Calculated properties

Li₂SrPbV₂O₈ (P4̄) was studied in r²SCAN, where its density equals 4.63 g/cm³, its energy relative to the most stable decomposition products equals 38 meV/atom and its cohesive energy equals 5.39 eV/atom.